Pt (space group Fm-3m), A step (close-packed, with a square microfacet) on the (111) surface, unreconstructed, one layer high, from the vicinal (557) surface with terraces 13.6 Å wide, for the Pt atom with 7 neighbours within 3.32 Å by DFT (PBEsol) -> displacement u⊥ from the bulk lattice site (normal to the vicinal plane, positive outwards) -0.18 Å, average change from bulk in the lengths of bonds to neighboring atoms -2.1 %, mean energy of the filled d states (EF set to zero) -2.59 eV